- the product complex of the gas-phase ligand exchange WO2Cl2 + GeH4 → WH(O)2Cl + GeH3Cl, singlet: PBE0-D3(BJ)//ωB97X-D3(BJ) (remark: not checked against measurements) enthalpy relative to the separated reactants at 298 K 41.2 kJ mol⁻¹